Simulation summary

Compound  Space group  Theory  Remark  Formation energy from the elements [eV atom⁻¹]  experimental value
PtIrScZn  No. 216  GGA-PBEsol  -  -0.76  -
Ti6As  No. 162  DFT-LDA  doubtful: it includes the strain energy of another functional's geometry  -0.05  -
WSr2CO6  No. 2  HSE  -  -1.55  -
ZnP2  No. 98  HSE  doubtful: it includes the strain energy of another functional's geometry  -0.23  ZnP2 (phase not stated): formation enthalpy = -101.7 kJ/mol, or -0.3513 eV/atom (298 K, relative to white phosphorus)
SnCu3Rh6Si2  No. 71  DFT-LDA  doubtful: it includes the strain energy of another functional's geometry  -0.45  -
CaGe2Zn2  No. 139  r2SCAN+SOC  -  -0.37  -
Ga3PdMg2  No. 25  r²SCAN  -  -0.34  -
SnIn2Cu3Au3Pd3  No. 2  r²SCAN  -  -0.24  -
In5AgLa  No. 123  HSE  -  -0.35  -
CoNi2Cu3Zn3Al3  Cmm2  r²SCAN  -  -0.28  -
Ni2PdTaGe2  No. 99  SevenNet-0 (machine-learned potential)  -  -0.42  -
ordered In0.4Ga0.2Al0.4Sb  No. 119  r2SCAN+D3(BJ)-ATM  doubtful: it includes the strain energy of another functional's geometry  -0.21  -